Calculated properties

r2SCAN run on Pd1 Sc1 Y2 (P4/mmm) finished: electric field gradient V_zz at Pd = -2.87 ×10²¹ V/m², η_Q(Pd) = 0.00, size of the Pd NMR quadrupolar coupling C_Q = 45.8 MHz, max. NQR freq. (Pd) = 13.7 MHz
r2SCAN run on B4 Nb1 Y1 (P6/mmm) finished: electric field gradient V_zz at Y = -0.87 ×10²¹ V/m², η_Q(Y) = 0.00, electric field gradient V_zz at Nb = 1.91 ×10²¹ V/m², η_Q(Nb) = 0.00, size of the Nb NMR quadrupolar coupling C_Q = 14.8 MHz, max. NQR freq. (Nb) = 2.46 MHz
r2SCAN+rVV10 run on Ac1 Br6 Cd1 Na1 (P3̄1c) finished: electric field gradient V_zz at Ac = 9.12 ×10²¹ V/m², η_Q(Ac) = 0.00, electric field gradient V_zz at Br = 13.4 ×10²¹ V/m², η_Q(Br) = 0.99, size of the Br NMR quadrupolar coupling C_Q = 99.9 MHz, max. NQR freq. (Br) = 57.6 MHz
r2SCAN run on O6 Ru1 Sb1 Sr2 (P2₁/c) finished: electric field gradient V_zz at Sr = 4.99 ×10²¹ V/m², η_Q(Sr) = 0.89, size of the Sr NMR quadrupolar coupling C_Q = 36.8 MHz, max. NQR freq. (Sr) = 5.72 MHz, electric field gradient V_zz at Ru = -16.9 ×10²¹ V/m², η_Q(Ru) = 0.40
r2SCAN run on Bi1 La3 O7 (Cmcm) finished: electric field gradient V_zz at Bi = 19.0 ×10²¹ V/m², η_Q(Bi) = 0.36, size of the Bi NMR quadrupolar coupling C_Q = 194 MHz, max. NQR freq. (Bi) = 32.0 MHz
r2SCAN run on In1 La2 Pd4 Sb3 (P4̄m2) finished: electric field gradient V_zz at La = -4.33 ×10²¹ V/m², η_Q(La) = 0.92, size of the La NMR quadrupolar coupling C_Q = 21.6 MHz, max. NQR freq. (La) = 4.21 MHz, electric field gradient V_zz at In = -11.6 ×10²¹ V/m², η_Q(In) = 0.00
r2SCAN+rVV10 run on Na2CeCl6 (R-3) finished: electric field gradient V_zz at Cl = 3.08 ×10²¹ V/m², η_Q(Cl) = 0.16, size of the Cl NMR quadrupolar coupling C_Q = 6.09 MHz, max. NQR freq. (Cl) = 3.06 MHz
r2SCAN run on Co2 Cu1 La5 (I4/mcm) finished: electric field gradient V_zz at Co = 2.46 ×10²¹ V/m², η_Q(Co) = 0.50, size of the Co NMR quadrupolar coupling C_Q = 25.0 MHz, max. NQR freq. (Co) = 5.21 MHz, electric field gradient V_zz at Cu = 1.34 ×10²¹ V/m², η_Q(Cu) = 0.40
r2SCAN run on C3 Nb4 Si3 Ta2 (C2/c) finished: electric field gradient V_zz at Ta = 1.57 ×10²¹ V/m², η_Q(Ta) = 0.30, size of the Ta NMR quadrupolar coupling C_Q = 120 MHz, max. NQR freq. (Ta) = 25.5 MHz
r2SCAN+rVV10 run on Ba1 Cu1 La1 Se3 (Pnma) finished: electric field gradient V_zz at Ba = 2.15 ×10²¹ V/m², η_Q(Ba) = 0.83, size of the Ba NMR quadrupolar coupling C_Q = 12.3 MHz, max. NQR freq. (Ba) = 6.81 MHz, electric field gradient V_zz at La = -3.28 ×10²¹ V/m², η_Q(La) = 0.75
r2SCAN+rVV10 run on Y6SnBi2Te3 (C2/m) finished: electric field gradient V_zz at Sn = 1.43 ×10²¹ V/m², η_Q(Sn) = 0.01, electric field gradient V_zz at Bi = 3.88 ×10²¹ V/m², η_Q(Bi) = 0.09, size of the Bi NMR quadrupolar coupling C_Q = 39.6 MHz, max. NQR freq. (Bi) = 6.60 MHz
r2SCAN run on C1 La2 (Fd3̄m) finished: electric field gradient V_zz at La = 4.60 ×10²¹ V/m², η_Q(La) = 0.00, size of the La NMR quadrupolar coupling C_Q = 22.9 MHz, max. NQR freq. (La) = 4.91 MHz, electric field gradient V_zz at C = 0.19 ×10²¹ V/m², η_Q(C) = 0.00